| formula | space group | method | V/N [Å³ per atom] |
|---|---|---|---|
| monoclinic LiSi₃N₄ | Cm | r2SCAN meta-GGA | 11.3 |
| cubic Mn₄LaSb₁₂ | Im3̄ | r2SCAN meta-GGA | 25.8 |
| tetragonal SrGeO₂ | P4/n | r2SCAN meta-GGA | 23.4 |
| monoclinic Ga₂ZnSiO₆ | P2₁/c | r2SCAN meta-GGA | 10.3 |
| orthorhombic Fe₁₂CoMg₅O₂₄ | Imm2 | r2SCAN+U | 10.8 |
| Ca3TiO5 | Pnma | r2SCAN meta-GGA | 14.8 |
| tetragonal Cu₇MnTi₈ | P4mm | r2SCAN meta-GGA | 14.3 |
| TiTaFe4SnGe | P4/mmm | r2SCAN meta-GGA | 13.7 |